According to PBE0, LiZrPdIn [F$\bar{4}$3m] has a calculated direct band gap of 2.061 eV.